Computed values

According to PBEsol, Mn3V9Si4 (#221) has a density of 6.317 g/cm³, an average nearest-neighbor distance ⟨dNN⟩ of 2.492 Å, a cell length a of 5.783 Å, a mean Mn–neighbor distance (8 nearest neighbors) of 2.496 Å and a mean V–neighbor distance (8 nearest neighbors) of 2.507 Å.

According to HSE06+D3, SiGe3S4 (#5) has a density of 2.966 g/cm³, an average nearest-neighbor distance ⟨dNN⟩ of 2.193 Å, a cell length a of 5.307 Å, a b-axis length of 15.14 Å, a lattice parameter c of 5.307 Å and a β (conventional cell) of 100.7 degrees.

According to HSE06, MgZn4Cd3S2Se2Te4 (P1) has a density of 5.103 g/cm³, an average nearest-neighbor distance ⟨dNN⟩ of 2.520 Å, a cell length a of 6.024 Å, a b-axis length of 6.026 Å, a lattice parameter c of 12.15 Å and a mean Cd–neighbor distance (4 nearest neighbors) of 2.706 Å.

At the PBEsol level, V9Te2Se6 (#1) shows a density of 6.866 g/cm³, an average nearest-neighbor distance ⟨dNN⟩ of 2.480 Å, a cell length a of 6.712 Å, a b-axis length of 6.734 Å, a lattice parameter c of 6.791 Å and a mean Se–neighbor distance (5 nearest neighbors) of 2.496 Å.

According to r2SCAN, CrC (#63) has a density of 6.561 g/cm³, an average nearest-neighbor distance ⟨dNN⟩ of 1.991 Å and a mean C–neighbor distance (9 nearest neighbors) of 2.141 Å.

According to r2SCAN, Ca2LaFe3O9 (#164) has a density of 5.334 g/cm³, an average nearest-neighbor distance ⟨dNN⟩ of 2.053 Å, a cell length a of 5.379 Å, a lattice parameter c of 6.592 Å and a mean Ca–neighbor distance (12 nearest neighbors) of 2.694 Å.

According to PBEsol, Mg2HgZnSe2S2 (#5) has a density of 4.649 g/cm³, an average nearest-neighbor distance ⟨dNN⟩ of 2.417 Å, a cell length a of 12.74 Å, a b-axis length of 5.806 Å, a lattice parameter c of 5.798 Å and a β (conventional cell) of 116.7 degrees.

At the HSE06 level, Cs2Ca2H2ClF3 (#69) shows a density of 3.408 g/cm³, an average nearest-neighbor distance ⟨dNN⟩ of 2.541 Å, a cell length a of 9.047 Å, a b-axis length of 9.484 Å, a lattice parameter c of 10.01 Å and a mean F–neighbor distance (2 nearest neighbors) of 2.275 Å.